Calculated properties

At the r2SCAN+rVV10 level, tetragonal Ba4GaSb4 (P42/nmc) shows an absolute value of the nuclear quadrupole coupling constant of gallium of 2.72 MHz, a frequency of the uppermost Ga NQR line of 1.36 MHz, a Vzz(Sb) of 23.2 ×10²¹ V/m², an asymmetry parameter of the electric field gradient at Sb of 0.21, an absolute value of the nuclear quadrupole coupling constant of antimony of 305 MHz and a frequency of the uppermost Sb NQR line of 90.8 MHz.

At the r2SCAN+rVV10 level, MgInBi (Pnma) shows an absolute value of the nuclear quadrupole coupling constant of indium of 121 MHz, a frequency of the uppermost In NQR line of 20.2 MHz, a Vzz(Bi) of -15.2 ×10²¹ V/m², an asymmetry parameter of the electric field gradient at Bi of 0.82, an absolute value of the nuclear quadrupole coupling constant of bismuth of 155 MHz and a frequency of the uppermost Bi NQR line of 24.4 MHz.

At the r2SCAN+U+rVV10 level, monoclinic CsCuCo2Cl6 (C2/c) shows an absolute value of the nuclear quadrupole coupling constant of copper of 19.1 MHz, a frequency of the uppermost Cu NQR line of 9.53 MHz, a Vzz(Co) of 2.96 ×10²¹ V/m², an asymmetry parameter of the electric field gradient at Co of 0.84, an absolute value of the nuclear quadrupole coupling constant of cobalt of 30.0 MHz and a frequency of the uppermost Co NQR line of 5.95 MHz.

At the r²SCAN level, monoclinic Ba2PdCu (P21/m) shows an absolute value of the nuclear quadrupole coupling constant of copper of 25.7 MHz and a frequency of the uppermost Cu NQR line of 13.8 MHz.